Relaxed structures from a DFT study of V on Si's site at the 90° Shockley partial in Si (Fd-3m)

They can include metastable forms and reference structures, such as a clean host or a free molecule. Learned potentials proposed many of the starting structures, and made any amorphous part.

The defect in the dipole's cell (Si575V, charge +1), relaxed in r2SCAN with forces of up to 0.13 eV/Å left:
576
Lattice="18.8433 -18.9121 -0.0004 21.0148 18.9121 -0.0003 0 0 15.3992" pbc="T T T"
Si 16.458 -12.989 0.041
Si 23.085 -12.993 0.04
Si 18.673 -12.206 0.035
Si 25.258 -12.16 0.034
Si 11.942 -9.831 0.026
Si 7.475 -6.656 0.046
Si 9.705 -5.786 0.042
Si 30.755 5.833 0.035
Si 32.976 6.69 0.041
Si 28.499 9.857 0.027
Si 15.16 12.183 0.027
Si 21.753 12.208 0.032
Si 17.336 13.007 0.034
Si 23.969 12.993 0.043
Si 21.008 -16.154 0.095
Si 16.558 -15.349 0.081
Si 9.693 -3.37 0.063
Si 5.063 -2.75 0.102
Si 31.712 -2.779 0.078
Si 35.361 2.763 0.092
Si 8.65 2.897 0.124
Si 30.798 3.44 0.052
Si 4.342 3.565 0.096
Si 17.227 15.36 0.084
Si 23.866 15.354 0.085
Si 19.407 16.163 0.091
Si 37.93 -0.392 0.181
Si 2.476 0.4 0.185
Si 35.667 0.404 0.233
Si 31.185 -0.46 0.27
Si 4.734 -0.394 0.254
Si 9.091 0.618 0.528
Si 11.362 0.63 1.421
V 26.98 -1.105 1.66
Si 15.747 -0.394 1.689
Si 24.605 0.399 1.721
Si 19.866 -3.554 1.83
Si 26.428 -3.613 1.797
Si 13.146 -3.471 1.82
Si 22.094 -2.754 1.824
Si 28.687 -2.771 1.839
Si 15.447 -2.739 1.817
Si 22.365 -0.411 1.774
Si 18.01 0.398 1.753
Si 18.292 2.747 1.814
Si 25.011 2.734 1.816
Si 11.78 2.912 1.78
Si 27.337 3.431 1.804
Si 20.53 3.55 1.827
Si 13.995 3.599 1.8
Si 14.057 5.938 1.84
Si 15.293 -9.839 1.924
Si 21.95 -9.843 1.916
Si 28.524 -9.796 1.863
Si 17.524 -9.059 1.914
Si 24.153 -9.042 1.909
Si 30.734 -6.784 1.857
Si 17.549 -6.697 1.874
Si 24.166 -6.69 1.871
Si 26.399 -5.965 1.856
Si 13.084 -5.851 1.875
Si 19.78 -5.912 1.867
Si 32.895 -5.936 1.94
Si 27.36 5.826 1.873
Si 20.638 5.909 1.865
Si 29.608 6.629 1.949
Si 16.262 6.709 1.862
Si 22.874 6.693 1.874
Si 9.688 6.798 1.857
Si 16.281 9.055 1.9
Si 22.904 9.058 1.913
Si 11.906 9.811 1.862
Si 25.137 9.837 1.925
Si 18.478 9.857 1.911
Si 17.696 -16.141 2.014
Si 19.895 -15.351 2.012
Si 13.096 -13.011 1.974
Si 19.789 -12.994 1.966
Si 15.322 -12.209 1.961
Si 21.989 -12.2 1.96
Si 10.817 -9.022 1.953
Si 10.826 -6.618 1.955
Si 6.318 -5.888 1.976
Si 32.804 -3.591 1.987
Si 6.242 -3.515 2.014
Si 34.955 -2.748 2.01
Si 8.463 -2.649 2.024
Si 31.967 2.682 2.01
Si 5.44 2.766 2.031
Si 34.19 3.529 2.009
Si 7.57 3.658 2.036
Si 7.511 5.99 1.965
Si 29.613 9.034 1.953
Si 18.437 12.212 1.952
Si 25.108 12.21 1.961
Si 20.636 13.001 1.962
Si 20.525 15.357 2.006
Si 22.724 16.148 2.016
Si 1.403 -0.404 2.102
Si 34.505 -0.414 2.135
Si 39.007 0.409 2.095
Si 5.803 0.419 2.203
Si 32.167 0.314 2.253
Si 8.085 -0.311 2.387
Si 12.377 -0.302 3.416
Si 28.013 0.228 3.404
Si 14.672 0.409 3.59
Si 23.168 -3.551 3.74
Si 25.393 -2.765 3.728
Si 12.023 -2.643 3.737
Si 19.071 -0.402 3.692
Si 25.621 -0.407 3.667
Si 21.324 0.411 3.705
Si 28.409 2.601 3.735
Si 15.003 2.752 3.717
Si 21.62 2.76 3.747
Si 17.226 3.543 3.742
Si 23.889 3.538 3.743
Si 10.778 3.759 3.732
Si 18.636 -9.846 3.844
Si 25.226 -9.831 3.84
Si 20.852 -9.057 3.836
Si 27.424 -9.063 3.793
Si 14.168 -9.048 3.845
Si 14.193 -6.667 3.805
Si 20.874 -6.699 3.796
Si 27.437 -6.741 3.798
Si 29.65 -6.06 3.777
Si 16.447 -5.903 3.794
Si 23.092 -5.905 3.792
Si 29.621 -3.755 3.75
Si 16.541 -3.54 3.751
Si 18.8 -2.753 3.754
Si 17.329 5.9 3.781
Si 23.985 5.903 3.792
Si 10.784 6.065 3.771
Si 13.003 6.743 3.769
Si 19.544 6.699 3.793
Si 26.244 6.656 3.8
Si 26.264 9.043 3.843
Si 13.004 9.064 3.789
Si 19.573 9.059 3.831
Si 21.79 9.847 3.842
Si 15.194 9.854 3.822
Si 21.007 -16.156 3.944
Si 16.555 -15.352 3.932
Si 16.456 -12.991 3.891
Si 23.084 -12.997 3.891
Si 18.672 -12.207 3.885
Si 25.257 -12.166 3.885
Si 11.929 -9.849 3.877
Si 7.475 -6.656 3.896
Si 9.705 -5.786 3.892
Si 9.693 -3.37 3.913
Si 35.356 2.76 3.941
Si 30.729 3.379 3.901
Si 4.341 3.562 3.946
Si 30.717 5.795 3.889
Si 32.95 6.664 3.893
Si 28.498 9.857 3.877
Si 15.153 12.194 3.859
Si 21.753 12.208 3.881
Si 17.333 13.009 3.878
Si 23.969 12.992 3.891
Si 17.221 15.362 3.925
Si 23.866 15.353 3.933
Si 19.401 16.162 3.932
Si 31.745 -2.862 3.952
Si 5.063 -2.751 3.951
Si 37.896 -0.395 4.003
Si 2.475 0.398 4.033
Si 35.614 0.394 4.04
Si 8.653 2.896 3.974
Si 4.735 -0.395 4.103
Si 31.24 -0.586 4.309
Si 9.094 0.617 4.378
Si 28.987 -0.631 5.302
Si 11.365 0.631 5.272
Si 15.743 -0.393 5.543
Si 22.391 -0.393 5.622
Si 18.004 0.399 5.612
Si 24.64 0.428 5.637
Si 11.782 2.913 5.631
Si 28.524 -9.801 5.717
Si 30.741 -6.788 5.715
Si 17.555 -6.694 5.723
Si 24.156 -6.706 5.723
Si 13.083 -5.852 5.725
Si 19.789 -5.905 5.718
Si 26.357 -5.933 5.7
Si 26.429 -3.594 5.661
Si 13.144 -3.471 5.671
Si 19.894 -3.547 5.677
Si 28.641 -2.914 5.662
Si 15.444 -2.739 5.67
Si 22.133 -2.742 5.678
Si 18.292 2.748 5.665
Si 24.99 2.766 5.673
Si 20.531 3.55 5.678
Si 27.298 3.464 5.673
Si 13.997 3.599 5.651
Si 27.349 5.849 5.726
Si 14.058 5.937 5.69
Si 20.638 5.909 5.714
Si 16.263 6.711 5.709
Si 22.874 6.692 5.723
Si 9.689 6.795 5.708
Si 16.28 9.058 5.744
Si 11.906 9.808 5.713
Si 13.093 -13.014 5.822
Si 19.785 -12.999 5.815
Si 15.32 -12.209 5.81
Si 21.983 -12.206 5.809
Si 21.944 -9.852 5.766
Si 15.294 -9.839 5.773
Si 17.526 -9.057 5.764
Si 10.815 -9.024 5.803
Si 24.139 -9.049 5.759
Si 10.825 -6.619 5.805
Si 32.913 -5.97 5.801
Si 6.317 -5.889 5.826
Si 7.511 5.988 5.816
Si 29.602 6.63 5.803
Si 29.611 9.034 5.803
Si 22.903 9.057 5.762
Si 25.136 9.836 5.773
Si 18.479 9.855 5.76
Si 18.435 12.211 5.798
Si 25.108 12.209 5.81
Si 20.635 13.001 5.81
Si 17.693 -16.146 5.861
Si 19.891 -15.355 5.86
Si 32.84 -3.638 5.861
Si 6.241 -3.516 5.863
Si 34.973 -2.754 5.864
Si 8.463 -2.65 5.874
Si 1.389 -0.406 5.941
Si 38.985 0.402 5.925
Si 31.957 2.667 5.859
Si 5.441 2.765 5.88
Si 34.18 3.527 5.854
Si 7.57 3.656 5.886
Si 20.523 15.358 5.851
Si 22.723 16.145 5.863
Si 34.581 -0.411 6.012
Si 5.805 0.418 6.051
Si 8.086 -0.312 6.235
Si 32.291 0.321 6.173
Si 12.378 -0.301 7.269
Si 28.049 0.318 7.313
Si 14.674 0.41 7.446
Si 19.082 -0.4 7.542
Si 25.768 -0.41 7.485
Si 27.42 -9.053 7.641
Si 20.88 -6.696 7.648
Si 27.424 -6.733 7.626
Si 29.643 -6.059 7.628
Si 16.452 -5.901 7.643
Si 23.094 -5.894 7.641
Si 29.651 -3.757 7.604
Si 16.55 -3.539 7.598
Si 23.198 -3.538 7.605
Si 18.813 -2.751 7.6
Si 25.417 -2.749 7.578
Si 12.023 -2.643 7.588
Si 21.337 0.411 7.562
Si 28.411 2.657 7.601
Si 15.005 2.754 7.569
Si 21.617 2.761 7.602
Si 17.229 3.544 7.595
Si 23.879 3.545 7.611
Si 10.777 3.758 7.582
Si 17.329 5.903 7.632
Si 23.981 5.908 7.646
Si 10.783 6.063 7.622
Si 13.002 6.741 7.62
Si 19.547 6.697 7.646
Si 13.004 9.061 7.641
Si 16.457 -12.99 7.739
Si 23.084 -12.998 7.74
Si 18.673 -12.205 7.733
Si 25.256 -12.165 7.734
Si 11.932 -9.846 7.726
Si 18.637 -9.845 7.693
Si 25.226 -9.832 7.687
Si 20.852 -9.054 7.686
Si 14.171 -9.046 7.694
Si 7.474 -6.656 7.746
Si 14.197 -6.665 7.654
Si 9.704 -5.786 7.742
Si 30.724 5.8 7.739
Si 26.237 6.665 7.659
Si 32.954 6.668 7.742
Si 26.261 9.048 7.696
Si 19.574 9.057 7.682
Si 15.2 9.84 7.677
Si 21.791 9.843 7.693
Si 28.497 9.857 7.727
Si 15.167 12.173 7.72
Si 21.752 12.205 7.73
Si 17.34 13.004 7.731
Si 23.97 12.986 7.742
Si 21.008 -16.157 7.791
Si 16.556 -15.35 7.778
Si 9.693 -3.37 7.763
Si 31.775 -2.884 7.808
Si 5.061 -2.753 7.8
Si 35.358 2.76 7.788
Si 8.651 2.895 7.824
Si 30.739 3.386 7.756
Si 4.341 3.562 7.794
Si 23.865 15.349 7.783
Si 17.233 15.356 7.78
Si 19.411 16.16 7.785
Si 4.731 -0.397 7.946
Si 37.928 -0.395 7.864
Si 2.472 0.397 7.871
Si 35.666 0.401 7.913
Si 31.326 -0.606 8.191
Si 9.09 0.617 8.228
Si 11.361 0.631 9.122
Si 29.08 -0.624 9.155
Si 15.754 -0.394 9.395
Si 24.688 0.406 9.424
Si 26.368 -5.931 9.546
Si 26.438 -3.595 9.504
Si 13.149 -3.47 9.52
Si 19.898 -3.543 9.529
Si 28.65 -2.903 9.5
Si 15.452 -2.738 9.518
Si 22.132 -2.738 9.524
Si 22.428 -0.392 9.473
Si 18.021 0.398 9.467
Si 18.297 2.748 9.519
Si 24.993 2.749 9.527
Si 11.78 2.913 9.482
Si 20.537 3.546 9.538
Si 27.292 3.481 9.538
Si 13.995 3.601 9.502
Si 14.056 5.941 9.543
Si 15.296 -9.836 9.623
Si 21.947 -9.849 9.614
Si 28.521 -9.797 9.565
Si 17.528 -9.054 9.613
Si 24.142 -9.044 9.606
Si 30.739 -6.789 9.563
Si 17.558 -6.692 9.573
Si 24.164 -6.701 9.568
Si 13.086 -5.851 9.574
Si 19.79 -5.902 9.567
Si 20.641 5.906 9.57
Si 27.351 5.858 9.583
Si 16.262 6.71 9.563
Si 22.878 6.689 9.583
Si 9.686 6.799 9.558
Si 16.281 9.055 9.601
Si 22.905 9.054 9.617
Si 11.905 9.808 9.565
Si 25.14 9.827 9.634
Si 18.48 9.854 9.611
Si 17.699 -16.143 9.708
Si 19.895 -15.352 9.708
Si 13.098 -13.011 9.671
Si 19.789 -12.996 9.663
Si 15.324 -12.206 9.659
Si 21.986 -12.203 9.658
Si 10.818 -9.021 9.652
Si 10.828 -6.617 9.654
Si 32.917 -5.982 9.652
Si 6.316 -5.889 9.676
Si 32.859 -3.653 9.715
Si 6.239 -3.516 9.713
Si 34.986 -2.757 9.717
Si 8.461 -2.65 9.723
Si 31.971 2.664 9.71
Si 5.439 2.765 9.73
Si 34.19 3.53 9.703
Si 7.568 3.656 9.736
Si 7.51 5.988 9.665
Si 29.605 6.634 9.654
Si 29.614 9.037 9.653
Si 18.44 12.208 9.651
Si 25.108 12.204 9.665
Si 20.638 12.999 9.661
Si 20.526 15.355 9.705
Si 22.726 16.145 9.714
Si 1.409 -0.405 9.791
Si 39.019 0.409 9.778
Si 34.622 -0.408 9.872
Si 5.797 0.417 9.899
Si 32.344 0.323 10.044
Si 8.08 -0.312 10.085
Si 12.376 -0.302 11.115
Si 28.103 0.313 11.176
Si 25.81 -0.409 11.298
Si 14.671 0.409 11.29
Si 16.553 -3.537 11.45
Si 23.204 -3.535 11.447
Si 25.424 -2.743 11.416
Si 12.023 -2.644 11.435
Si 19.105 -0.401 11.4
Si 21.374 0.403 11.414
Si 28.429 2.654 11.449
Si 15.003 2.753 11.417
Si 17.226 3.544 11.444
Si 10.776 3.761 11.432
Si 18.641 -9.841 11.542
Si 25.226 -9.829 11.535
Si 20.855 -9.051 11.534
Si 14.174 -9.043 11.544
Si 27.421 -9.049 11.492
Si 14.199 -6.663 11.504
Si 20.884 -6.693 11.495
Si 27.426 -6.728 11.475
Si 29.644 -6.048 11.476
Si 16.454 -5.899 11.493
Si 23.098 -5.89 11.485
Si 29.652 -3.745 11.45
Si 18.816 -2.75 11.451
Si 21.634 2.755 11.461
Si 23.902 3.531 11.471
Si 17.329 5.901 11.483
Si 23.991 5.897 11.506
Si 10.782 6.067 11.472
Si 26.253 6.637 11.535
Si 13 6.748 11.473
Si 19.545 6.699 11.496
Si 13.001 9.07 11.496
Si 19.574 9.058 11.533
Si 15.197 9.844 11.533
Si 21.79 9.846 11.545
Si 21.006 -16.156 11.643
Si 16.568 -15.344 11.627
Si 16.464 -12.984 11.588
Si 23.084 -12.997 11.589
Si 18.678 -12.201 11.582
Si 25.256 -12.163 11.583
Si 11.935 -9.842 11.575
Si 7.474 -6.656 11.595
Si 9.704 -5.786 11.591
Si 9.692 -3.37 11.611
Si 31.784 -2.885 11.646
Si 35.375 2.767 11.635
Si 30.752 3.396 11.601
Si 4.34 3.563 11.645
Si 30.731 5.807 11.587
Si 32.961 6.674 11.591
Si 26.268 9.03 11.559
Si 28.498 9.857 11.578
Si 15.164 12.179 11.579
Si 21.753 12.208 11.583
Si 17.341 13.002 11.582
Si 23.969 12.991 11.593
Si 17.234 15.352 11.636
Si 23.865 15.353 11.634
Si 19.413 16.159 11.639
Si 5.061 -2.751 11.652
Si 37.961 -0.392 11.71
Si 2.472 0.398 11.731
Si 8.65 2.897 11.673
Si 4.731 -0.395 11.802
Si 35.719 0.413 11.754
Si 31.35 -0.608 12.028
Si 9.089 0.617 12.077
Si 11.361 0.63 12.97
Si 29.126 -0.593 13.051
Si 15.746 -0.394 13.239
Si 24.754 0.407 13.248
Si 26.436 -3.572 13.348
Si 28.646 -2.871 13.34
Si 22.466 -0.4 13.34
Si 18.01 0.398 13.304
Si 11.779 2.912 13.33
Si 13.994 3.599 13.35
Si 28.523 -9.792 13.413
Si 30.732 -6.765 13.419
Si 17.561 -6.689 13.423
Si 24.163 -6.697 13.414
Si 13.085 -5.85 13.423
Si 19.795 -5.902 13.416
Si 26.364 -5.914 13.391
Si 13.146 -3.47 13.368
Si 19.902 -3.543 13.38
Si 15.446 -2.738 13.365
Si 22.144 -2.744 13.372
Si 18.294 2.747 13.365
Si 25.034 2.747 13.396
Si 27.361 3.39 13.443
Si 20.533 3.549 13.381
Si 14.057 5.937 13.39
Si 20.639 5.908 13.417
Si 16.262 6.709 13.413
Si 22.875 6.692 13.428
Si 9.688 6.802 13.409
Si 11.902 9.826 13.421
Si 13.11 -12.998 13.519
Si 19.788 -12.996 13.514
Si 15.333 -12.198 13.508
Si 21.986 -12.202 13.508
Si 15.301 -9.83 13.473
Si 21.947 -9.848 13.464
Si 17.532 -9.051 13.462
Si 10.819 -9.021 13.502
Si 24.143 -9.041 13.454
Si 10.827 -6.617 13.504
Si 32.911 -5.96 13.509
Si 6.318 -5.888 13.526
Si 31.997 2.689 13.546
Si 34.208 3.546 13.546
Si 27.377 5.8 13.461
Si 7.51 5.992 13.514
Si 29.613 6.632 13.505
Si 29.614 9.036 13.502
Si 16.281 9.055 13.452
Si 22.904 9.057 13.465
Si 25.137 9.836 13.479
Si 18.479 9.855 13.462
Si 18.438 12.21 13.504
Si 25.108 12.21 13.512
Si 20.637 13.002 13.513
Si 17.696 -16.143 13.563
Si 19.894 -15.352 13.56
Si 32.829 -3.627 13.58
Si 6.241 -3.515 13.564
Si 34.973 -2.757 13.567
Si 8.463 -2.649 13.573
Si 39.006 0.407 13.646
Si 5.44 2.767 13.58
Si 7.569 3.659 13.586
Si 20.526 15.358 13.558
Si 22.725 16.148 13.567
Si 1.402 -0.403 13.653
Si 34.672 -0.402 13.693
Si 5.801 0.419 13.752
Si 32.43 0.357 13.83
Si 8.083 -0.311 13.936
Si 12.376 -0.302 14.965
Si 14.671 0.409 15.138
Si 25.745 -0.453 15.177
Si 19.085 -0.4 15.233
Si 21.344 0.408 15.239
Si 27.424 -9.047 15.343
Si 20.871 -6.706 15.348
Si 27.435 -6.72 15.308
Si 29.642 -6.014 15.338
Si 16.453 -5.898 15.341
Si 23.087 -5.917 15.339
Si 29.599 -3.698 15.318
Si 23.156 -3.571 15.317
Si 16.546 -3.536 15.296
Si 25.366 -2.794 15.271
Si 18.806 -2.75 15.294
Si 12.023 -2.643 15.286
Si 28.574 2.539 15.349
Si 15.003 2.752 15.266
Si 21.624 2.758 15.301
Si 17.226 3.543 15.292
Si 23.891 3.536 15.307
Si 10.776 3.759 15.281
Si 17.328 5.9 15.332
Si 23.987 5.901 15.347
Si 10.783 6.065 15.32
Si 13.002 6.743 15.319
Si 19.544 6.7 15.344
Si 13.003 9.064 15.339
Si 18.635 -9.848 15.394
Si 25.228 -9.824 15.383
Si 20.85 -9.061 15.385
Si 14.178 -9.037 15.394
Si 14.2 -6.659 15.353
Si 28.797 0.111 15.368
Si 26.246 6.655 15.362
Si 26.266 9.042 15.397
Si 19.574 9.059 15.382
Si 15.197 9.846 15.381
Si 21.79 9.847 15.393
